C11H15BF2 (space group P-1) was studied in G0W0 with the Bethe-Salpeter equation (from r2SCAN), where its G0W0-BSE energy of the first direct exciton equals 4.44 eV, its calculated E_b of the optical-gap exciton equals 1.68 eV and its lowest singlet exciton binding energy based on G0W0 quasiparticle energies equals 1.68 eV.